Computed values

r²SCAN run on hexagonal Y2Rh3Si (yttrium rhodium silicide) in P6_3/mmc, neutral Rh on the Y site, 36-atom host supercell, chemical potentials taken from the elemental phases finished: E_f = 1.68 eV
r²SCAN+D3(BJ) run on rhombohedral MgPt3O8 (magnesium platinum oxide) in R-3m, sheet, 1-layer-thick film finished: cleaving energy = 0.44 J/m2
r²SCAN run on rhombohedral K2O6IBr in R3m finished: effective mass of electrons = 0.54 m₀
HSE run on triclinic Pb8Sn2S5Se5 in P-1, In-on-Sn substitution, substituted fraction x = 1/4 finished: calculated largest energy gap near the Fermi level = 0.341 eV, calculated HOMO-LUMO energy gap ΔEHL = 0.000 eV